## BiZnNa in P63/mmc, hexagonal
DFT (r2SCAN) results
volume: 28.0 Å³ per atom